Calculated properties

| Formula | Case | Functional | Remark | log10 θ<sub>eq</sub> of the intact molecule at 250 °C, neglecting reactions |
|---|---|---|---|---|
| bare Ru(10-10) slab | tetrakis(dimethylamido)hafnium adsorbed on a full inhibitor layer of (dimethylamino)trimethylsilane (bound by SiMe3(NMe2) → SiC5H14N* + ½ H2; 2.2 per nm²), less one molecule per cell,, in-plane cell area 0.92 nm², pressure of the gas 10 Pa | transition-state theory on r2SCAN+rVV10 | not checked against measurements; crowded by its periodic images; its electronic state is in doubt; r2SCAN+rVV10's magnetism here may be an artefact; with estimated vibrations | -3.1 |
| amorphous Al<sub>2</sub>O<sub>3</sub> surface with an OH density of 7.2 nm⁻² | (cyclopentadienyl)indium adsorbed on a full inhibitor layer of (dimethylamino)trimethylsilane (bound by SiMe3(NMe2) + H* → SiC3H9* + C2H7N; 2.7 per nm²), less one molecule per cell,, in-plane cell area 1.11 nm², pressure of the gas 10 Pa | transition-state theory on ωB97M-V//r2SCAN+rVV10 | not checked against measurements; one patch of a glass that a learned potential made; the slab has a lower form; with estimated vibrations | -3.4 |